rock-salt TiN (Fm-3m) by r²SCAN → E(first peak) − E(first inflection) 1.7 eV
FeCr(PO4)2 (P21/m) by r²SCAN → E(first peak) − E(first inflection) 1.6 eV
Sc2NCl2 (P-3m1) by r²SCAN → E(first peak) − E(first inflection) 2.1 eV